Simulation summary

HSE06 on r2SCAN geometries run on underdense amorphous InGaZnO4 of density 5.24 g/cm³, O atom (bonded to 1 In, 1 Ga and 1 Zn at 1.84 to 2.08 Å) (the higher in coupling of 2 such), non-defective cell, melt-quench realization 5 (remark: such values missed their lab check; a learned potential made the glass) finished: ¹⁷O NMR quadrupolar coupling parameter C_Q = 4.65 MHz
HSE06 on r2SCAN geometries run on amorphous In-Ga-Zn oxide (In:Ga:Zn = 4:1:1), O atom (bonded to 3 In at 2.09 to 2.17 Å), defect-free, quenched sample 4 (remark: such values missed their lab check; a learned potential made the glass) finished: ¹⁷O NMR quadrupolar coupling parameter C_Q = -3.80 MHz
LAK on r2SCAN geometries run on amorphous InGaZnO_x (In/Ga/Zn molar ratio 1/4/1), O atom (bonded to 2 Ga and 1 Zn; 3.37 Å from the defect) at interstitial H (charge +1; as a hydroxyl; nearest metals In at 2.5 Å, In at 2.7 Å, Ga at 3.0 Å, In at 3.2 Å and In at 3.3 Å) (remark: such values missed their lab check; a learned potential made the glass; the sign means little, as η is near 1) finished: ¹⁷O NMR quadrupolar coupling parameter C_Q = 3.58 MHz
DFT (r2SCAN) run on amorphous InGaZnO_x (In/Ga/Zn molar ratio 1/3/2), O atom (bonded to 1 Ga and 2 Zn; 3.55 Å from the defect) at interstitial H (charge -1; as a hydroxyl; nearest metals Ga at 2.4 Å, Ga at 2.5 Å, Ga at 2.5 Å, Ga at 2.7 Å and In at 3.3 Å) (remark: such values missed their lab check; a learned potential made the glass; it may ionize in a larger cell; metals trap two of the electrons, and in HSE06 such forms are almost never as stable as charge +1) finished: ¹⁷O NMR quadrupolar coupling parameter C_Q = 5.30 MHz, η_Q = 0.07
HSE06 on r2SCAN geometries run on amorphous In-Ga oxide (In:Ga = 1:2), O atom (bonded to 2 In and 1 Ga; 2.71 Å from the defect) at interstitial H (charge -1; as H on metal; nearest metals In at 1.8 Å, In at 2.0 Å, Ga at 2.8 Å, In at 3.0 Å and In at 3.6 Å) (remark: such values missed their lab check; a learned potential made the glass; usually not the lowest form at this charge; includes a lasting rearrangement of the glass) finished: ¹⁷O NMR quadrupolar coupling parameter C_Q = 4.28 MHz
LAK on r2SCAN geometries run on amorphous InGaZnO_x (In/Ga/Zn molar ratio 3/1/1), O atom (bonded to 2 In and 1 Ga; 2.65 Å from the defect) at interstitial H (charge -1; as H on metal; nearest metals Ga at 1.7 Å, In at 1.8 Å, Zn at 2.7 Å, In at 3.2 Å and In at 3.3 Å) (remark: such values missed their lab check; a learned potential made the glass; usually not the lowest form at this charge) finished: ¹⁷O NMR quadrupolar coupling parameter C_Q = 2.68 MHz
LAK on r2SCAN geometries run on amorphous Ga-Zn oxide (Ga:Zn = 1:5), O atom (of a hydroxyl; neighbours Zn at 1.93 Å (which has 4 O), Zn at 2.06 Å (4 O); H at 0.988 Å; 0.99 Å from the defect) at interstitial H (charge -1; as a hydroxyl; nearest metals Zn at 2.4 Å, Zn at 2.4 Å, Zn at 2.6 Å, Zn at 2.6 Å and Zn at 3.3 Å) (remark: such values missed their lab check; a learned potential made the glass; it may ionize in a larger cell; metals trap two of the electrons, and in HSE06 such forms are almost never as stable as charge +1; includes a lasting rearrangement of the glass) finished: ¹⁷O NMR quadrupolar coupling parameter C_Q = -4.82 MHz, η_Q = 0.52
LAK on r2SCAN geometries run on In2O3 (amorphous), O atom (bonded to 4 In; 3.78 Å from the defect) at an O vacancy holding one H (charge -1; as H on metal; the missing O was bonded to 3 In; nearest metals In at 2.1 Å, In at 2.4 Å, In at 2.5 Å, In at 3.2 Å and In at 3.6 Å) (remark: such values missed their lab check; a learned potential made the glass; it may ionize in a larger cell; metals trap two of the electrons, and in HSE06 such forms are almost never as stable as charge +1; includes a lasting rearrangement of the glass) finished: ¹⁷O NMR quadrupolar coupling parameter C_Q = -1.47 MHz
LAK on r2SCAN geometries run on amorphous indium-zinc oxide (2:1 In:Zn), O atom (bonded to 3 In and 1 Zn; 3.54 Å from the defect) at interstitial H (charge +1; as a hydroxyl; nearest metals Zn at 2.3 Å, In at 2.6 Å, In at 2.7 Å, In at 2.8 Å and In at 2.8 Å) (remark: such values missed their lab check; a learned potential made the glass) finished: ¹⁷O NMR quadrupolar coupling parameter C_Q = -3.24 MHz
DFT (r2SCAN) run on amorphous In-Ga-Zn oxide (In:Ga:Zn = 2:1:1), O atom (bonded to 2 In and 1 Ga; 2.61 Å from the defect) at an O vacancy (charge +2; the missing O was bonded to 2 In and 2 Zn; nearest metals Zn at 1.8 Å, Zn at 2.1 Å, In at 2.3 Å, In at 2.7 Å and Ga at 3.3 Å) (remark: such values missed their lab check; a learned potential made the glass; includes a lasting rearrangement of the glass) finished: ¹⁷O NMR quadrupolar coupling parameter C_Q = 5.82 MHz, η_Q = 0.68
DFT (r2SCAN) run on amorphous In-Ga-Zn oxide (In:Ga:Zn = 2:3:1), O atom (bonded to 2 In and 1 Ga at 1.82 to 2.26 Å), defect-free, quenched sample 2 (remark: such values missed their lab check; a learned potential made the glass) finished: ¹⁷O NMR quadrupolar coupling parameter C_Q = -4.27 MHz, η_Q = 0.58
HSE06 on r2SCAN geometries run on amorphous InGaZnO_x (In/Ga/Zn molar ratio 4/2/3), O atom (bonded to 2 In and 1 Ga at 1.82 to 2.11 Å), non-defective cell, melt-quench realization 2 (remark: such values missed their lab check; a learned potential made the glass) finished: ¹⁷O NMR quadrupolar coupling parameter C_Q = 4.21 MHz
HSE06 on r2SCAN geometries run on amorphous In-Ga oxide (In:Ga = 1:1), O atom (bonded to 4 In; 3.09 Å from the defect) at an O vacancy holding one H (charge -1; as H on metal; the missing O was bonded to 3 In and 1 Ga; nearest metals In at 2.0 Å, Ga at 2.1 Å, In at 2.2 Å, In at 2.4 Å and Ga at 3.2 Å) (remark: such values missed their lab check; a learned potential made the glass; it may ionize in a larger cell; metals trap two of the electrons, and in HSE06 such forms are almost never as stable as charge +1) finished: ¹⁷O NMR quadrupolar coupling parameter C_Q = 4.61 MHz
HSE06 on r2SCAN geometries run on amorphous InGaZnO_x (In/Ga/Zn molar ratio 10/1/1), O atom (bonded to 4 In at 2.15 to 2.29 Å), non-defective cell, melt-quench realization 1 (remark: such values missed their lab check; a learned potential made the glass) finished: ¹⁷O NMR quadrupolar coupling parameter C_Q = 1.20 MHz
HSE06 on r2SCAN geometries run on amorphous gallium-zinc oxide (2:1 Ga:Zn), O atom (bonded to 2 Ga and 1 Zn; 2.89 Å from the defect) at an O vacancy (charge 0; the missing O was bonded to 3 Ga; nearest metals Ga at 1.4 Å, Ga at 1.6 Å, Ga at 2.3 Å, Ga at 3.4 Å and Zn at 3.4 Å) (remark: such values missed their lab check; a learned potential made the glass) finished: ¹⁷O NMR quadrupolar coupling parameter C_Q = 5.81 MHz
HSE06 on r2SCAN geometries run on amorphous InGaZnO_x (In/Ga/Zn molar ratio 1/1/2), O atom (bonded to 1 In, 1 Ga and 2 Zn; 3.26 Å from the defect) at interstitial H (charge -1; as H on metal; nearest metals Zn at 1.5 Å, In at 2.0 Å, In at 3.3 Å, Zn at 3.6 Å and In at 3.7 Å) (remark: such values missed their lab check; a learned potential made the glass; usually not the lowest form at this charge; includes a lasting rearrangement of the glass) finished: ¹⁷O NMR quadrupolar coupling parameter C_Q = 2.48 MHz